Simulation summary

| Formula | Case | Method | Remark | Result |
|---|---|---|---|---|
| hafnon (HfSiO4) | B–N complex (BSi–NO), charge -1, spin 1/2, about Cs symmetry, nucleus: O with 1 Si at 1.62 Å and 2 Hf at 2.11 to 2.25 Å, 2.88 Å from the atom with the most spin, mean of 2 alike | HSE06 | - | isotropic ¹⁷O hyperfine coupling a -6.23 MHz; axial ¹⁷O hyperfine coupling b (A∥ = a + 2b) -2.72 MHz; net spin on the atom (in its Voronoi cell) 0.016 electrons; net s spin on the atom (in its PAW sphere) 0.001 electrons; net p spin on the atom (in its PAW sphere) 0.012 electrons |
| m-HfO2 | Lu–Cu complex (Lu(Hf)–Cu(i)), charge -1, spin 1/2, about C1 symmetry, nucleus: O with 4 Hf at 2.08 to 2.30 Å and 1 Cu at 2.22 Å, 2.22 Å from the atom with the most spin | r²SCAN on HSE06 geometries | this charge is never the stable one; in a test radical the isotropic part was over 25% off the all-electron value | isotropic ¹⁷O hyperfine coupling a -56.9 MHz; axial ¹⁷O hyperfine coupling b (A∥ = a + 2b) -10.2 MHz |